First-principles data

According to DFT (PBEsol), Pb16CrTi15O48 in Fm-3m has a formation energy of -2.3 eV/atom.
At the hybrid DFT (HSE06) level, ZnGaSbTe in Pmn21 shows a computed band gap of 1.5 eV.
At the DFT (r2SCAN) level, Sc2TiN3(110) surface in I4/mmm shows a work function of 2.4 eV.
At the r2SCANh level, Ba7CdSn12O32 in Cm shows a formation energy of -2.2 eV/atom.
At the DFT (r2SCAN) level, KPbIO6(0001) surface in P312 shows a surface energy of 0.3 J/m2.
According to the study of a defect (r2SCAN, against HSE06's band edges), a substitutional Sn impurity at the Si site (Sn_{Si}) in 2H-silicon carbide in P63mc has a defect's formation energy in mid-gap, under the growth that favours it of 2.48 eV.
According to DFT (r2SCAN), Mn3AlC in Pm-3m has a bulk modulus of 116 GPa.
According to DFT (r2SCAN), ErRhSn in P-62m has a formation energy of -1.0 eV/atom.
At the r2SCAN+rVV10 level, Hg2CdTe2S in Cmc21 shows a volume of 31 Å³/atom.
At the r2SCAN+rVV10 level, ordered SnTe0.25S0.75 in Pm shows a density of 5.42 g/cm³, an energy above competing phases of 32 meV/atom and a cohesive energy of 3.63 eV/atom.
According to r2SCAN+rVV10, WCd3Zn4Sn8Sb16 in I-4 has a volume of 32 Å³/atom.
According to r2SCAN+rVV10, KCuHfTe3 in P21/m has a bulk modulus of 30 GPa.
According to DFT (r2SCAN), an interstitial N atom (N_{i}) in Mg3MoO6 in R3 has a binding energy of one added N atom of -4.04 eV, a volume that one added N atom takes up of 10.6 Å³ and a change of the cell's net moment with one N atom added of 1 μB.
At the r2SCAN+rVV10 level, Sc3Cu2Ag in P4/mmm shows a magnetic moment of 0.0 μB/atom.
According to r2SCANh, Sr8Ta15SbO48 in P1 has a formation energy of -3.2 eV/atom.
At the r2SCAN+rVV10 level, Rb2Ti2Se5 in C2/c shows a formation energy of -1.4 eV/atom.
According to DFT (r2SCAN), Cd16RuSi15N32 in P1 has a magnetic moment of 0.0 μB/atom.
At the hybrid DFT (HSE06) level, calcite-type strontium carbonate shows a magnetic moment of 0.0 μB/atom.
According to r2SCAN+rVV10, Mg4Hg11VS16 in Fmm2 (remark: the magnetic order is undecided) has a magnetic moment of 0.0 μB/atom.
At the r2SCAN+rVV10, without spin-orbit coupling, over all directions level, ZnAlAsS in Pmn21 shows an electron effective mass of 0.35 m_e.
According to DFT (r2SCAN), K2B2Se7 in C2/c has a magnetic moment of 0.0 μB/atom.
At the r2SCAN+U level, MnTaO4 in P2/c shows a shear modulus of 84 GPa and a Young's modulus of 219 GPa.
At the DFT (r2SCAN) level, Sc2Zn16Ge(12-32) surface in R3m shows a surface energy of 1.1 J/m2.
According to r2SCAN+D4, AsTe in P-3m1 has a volume of 27 Å³/atom.